DFT results

Formula	Space group	Case	Method	D(E) averaged from about 0.4 eV below to about 0.4 eV above E<sub>F</sub> [states/eV per atom]
Bi2 Na1 O6 Ru1	R3	Ru<sub>Bi</sub><sup>×</sup> (site 1 of 2), 30 atoms per supercell	HSE06 hybrid DFT	0.295